First-principles data

At the mBEEF level, triclinic Al3Ga3N3P2As [P1] shows a calculated E_gap of 0.19 eV. According to r2SCAN, CaGa [Pnma] has a calculated E_gap of 0.00 eV. At the HSE06 level, trigonal In2Al4N3As3 [P3m1] shows a calculated E_gap of 0.00 eV. At the HSE06 level, trigonal ordered AuCNTe0.5Se0.5 [P3m1] shows a calculated E_gap of 0.19 eV. According to TASK, CdZn5STe3Se2 [Pm] has a calculated E_gap of 2.06 eV. According to mBJ, orthorhombic Ca2Ga2O5 [Ima2] (-1.2% [010] uniaxial strain) has a calculated E_gap of 4.47 eV. According to HSE12s, ReFe2Si3 [Cmmm] (on the lattice of MnFe2Si3) has a calculated E_gap of 0.00 eV. According to LDA (VWN), tetragonal MgSnSe2 [P4/mmm] has a calculated E_gap of 0.00 eV.